Calculated properties

| Formula | Case | Theory | Remark | Bader charge of the reacting P atom at the transition state [e] | Bader charge of the reacting Ga atom at the transition state [e] | Bader charge of the reacting S atom at the transition state [e] | Bader charge of the reacting H atom at the transition state [e] |
|---|---|---|---|---|---|---|---|
| clean GaP(110) | reaction H2S(g) → SH* + H* (dissociative adsorption; SH goes to the Ga atom and H to the P atom) at two bonded surface atoms (bare Ga and bare P), 1.25 nm² cell | r²SCAN+rVV10 | charges from the smooth valence density | -0.73 | 0.92 | -0.27 | 0.11 |